Formula & Symmetry & Method & Area-weighted mean surface energy from the Wulff construction [J m-2] & Relative area of the most exposed facet family in the Wulff construction [%] & Wulff shape flatness & Elongation of the crystal's equilibrium form & Equilibrium crystal shape (ECS) sphericity Ψ \\
\hline
CsScC₆Te₂ & #11 & r²SCAN+rVV10 & 0.36 & 80 & 8.05 & 1.03 & 0.49 \\